Calculated properties

| Crystal | Space group | System | Functional | Remark | Result | experiment |
|---|---|---|---|---|---|---|
| amorphous gallium zinc oxide (Ga:Zn = 5:1 in atomic ratio) with interstitial oxygen | - | averaged over sites | DD-PBE0 + transition-state theory with r2SCAN prefactors | a learned potential made the glass; not checked against measurements; a lower hop is often missed | log10 of the lowest-barrier hop's rate per second (charge -2, the spare oxide ion moves on, at 100 °C) -1.2; log10 of the lowest-barrier hop's rate per second (charge -2, the spare oxide ion moves on, at 250 °C) 3.0; log10 of the lowest-barrier hop's rate per second (charge -2, the spare oxide ion moves on, at 400 °C) 5.3 | - |
| wurtzite ZnO(0001) film sandwiched between Hf-terminated HfN(111) electrodes under short-circuit conditions | - | single-domain film of 8 cation layers, rocksalt HfN strained to the film lattice | r2SCAN+rVV10 | the same calculation in HSE06 missed its lab check; an interface reacted; sensitive to the k-mesh; a band edge is near the Fermi level in r2SCAN+rVV10, so carriers may spill into the film | electron barrier (interface that the polarization points away from) -0.08 eV; electron barrier (interface that the polarization points toward) -0.24 eV; hole barrier (interface that the polarization points away from) 1.26 eV; hole barrier (interface that the polarization points toward) 1.43 eV | - |
| the aqueous cleavage of the Si-N bond of Si(SiH3)3-NHSiH3 (a cluster model of silicon-rich nitride) by F⁻ | - | 3 further explicit waters, etchant at 1 mol/L, associative path | LC-ωPBE-D3(BJ)/SMD//B3LYP-D4 | this method missed its lab check; the vibrations don't confirm a saddle | Gibbs energy of the third transition state relative to the separated reactants (Si-N breaks, 25 °C) 82.9 kJ/mol | - |
| HfZrO4 | Cmmm | Be on Hf's site, in the growth that favours it most, with chemical potentials relative to the elements of -4.85 eV for Be and -9.21 eV for Hf | r2SCAN with HSE06 band edges | the host itself is unstable; the chemical potentials are unsure; not checked against measurements | formation energy with Fermi level at valence band top (charge +2) 2.81 eV; formation energy with Fermi level at valence band top (charge +1) 3.82 eV; formation energy with Fermi level at valence band top (charge -2) 6.95 eV; formation energy with Fermi level in mid gap 1.65 eV | - |
| zinc-blende GaP | F-43m | Os on Ga's site, charge +1, atom: P with 1 Os at 2.27 Å and 3 Ga at 2.41 Å, 2.3 Å from the defect | r2SCAN | - | Bader charge of P (ground state) -0.54 e; change in the Bader charge of P (from the perfect crystal) 0.26 e | - |
| ZrC | Fm-3m | (210) facet, relaxed 1×1 slab, Zr–C-terminated on both sides, thickness 15.8 Å, interlayer spacing 1.05 Å at the cleavage plane | r2SCAN | - | work function 3.62 eV | ZrC (Fm-3m): work function 3.94 eV (thermionic emission) |
| wurtzite GaN | - | Be–Fe defect pair (Be(Ga)–Fe(Ga)), charge -1, spin 5/2, about C1 symmetry, nucleus: Ga with 4 N at 1.93 to 1.96 Å, 3.22 Å from the atom with the most spin | HSE06 | the isotropic part lacks core polarization | principal ⁶⁹Ga hyperfine value (smallest in size) 5.69 MHz; principal ⁶⁹Ga hyperfine value (middle in size) 6.48 MHz; principal ⁶⁹Ga hyperfine value (largest in size) 8.85 MHz | - |
| alpha-Al2O3 | R-3c | Ca–Ga defect pair (Ca(Al)–Ga(Al)), charge 0, spin 1/2, about C1 symmetry, nucleus: Ga with 5 O at 1.84 to 2.10 Å, part of the defect, 2.3 Å from the atom with the most spin | PBEsol on HSE06 geometries | the isotropic part lacks core polarization | isotropic ⁶⁹Ga hyperfine coupling a -41.8 MHz; axial ⁶⁹Ga hyperfine coupling b (A∥ = a + 2b) -0.77 MHz | - |
| amorphous In-Ga-Zn-O (In:Ga:Zn = 2:3:1) | - | O atom (bonded to 4 Ga; 2.53 Å from the defect) at an O vacancy holding one H (charge -1; as H on metal; the missing O was bonded to 1 In, 2 Ga and 1 Zn; nearest metals In at 1.6 Å, Ga at 2.0 Å, Ga at 2.1 Å, Zn at 2.7 Å and Ga at 3.5 Å) | LAK on r2SCAN geometries | such values missed their lab check; a learned potential made the glass; it may ionize in a larger cell; metals trap two of the electrons, and in HSE06 such forms are almost never as stable as charge +1 | quadrupole coupling C_Q of ¹⁷O 3.84 MHz | - |
| amorphous Al2O3 film on amorphous In3GaZn2O8 | - | O atom (bonded to 1 Al at 1.77 Å and 2 In at 2.07 to 2.15 Å; 2.5 Å from the defect's centre; 2.0 Å into the amorphous In3GaZn2O8 from the interface) at an O vacancy with added S (charge +4; 1.3 Å into the amorphous In3GaZn2O8 from the interface) in a stack | HSE06 | one small model of the interface; includes a wider rearrangement of the stack; atoms move off their sites; the passivant doesn't stay bonded at the defect | intrinsic-atomic-orbital (IAO) charge of O (ground state) -0.85 e | - |
| monoclinic Ga2O3 | - | Zn–Zn defect pair (Zn(Ga)–Zn(Ga)), q = -1, S = 1/2, at the Ga site with 4 O neighbors (avg. 1.84 Å) and the Ga site with 4 O neighbors (avg. 1.84 Å), approximately Cs symmetry | HSE06 | - | net spin on all the Ga atoms -0.01 electrons; net spin on all the O atoms 1.00 electrons; net spin on all the Zn atoms 0.01 electrons | - |
| Y on Hf's site in a stack of amorphous HfO2 and amorphous SiO2 between TiN(001) electrodes with 1.7 more O per nm² | - | 2.6 Å from the electrode's outer plane at interface 1 (with the amorphous HfO2), at a site bonded to 1 N + 6 O, 8.6×10¹³ per cm² | HSE06 | one site in one model; includes a wider rearrangement of the stack; only its sign was checked against measurements | shift of the electron barrier (positive if the effective work function rises) -0.09 eV | - |